Calculated properties

[r2SCAN+rVV10] InP(110) clean surface, reaction Zn(CH3)2(g) → ZnCH3* + CH3* (dissociative adsorption; ZnCH3 goes to the P atom and CH3 to the In atom) at two top atoms that face each other across a trough (bare In and bare P), surface supercell of 1.47 nm²: Zn-P distance at the transition state (a bond that the reaction forms) = 2.45 Å, C-In distance at the transition state (a bond that the reaction forms) = 2.41 Å, Zn-C distance at the transition state (a bond that the reaction breaks) = 2.11 Å, lower bound on the transition state's imaginary frequency = 203 cm-1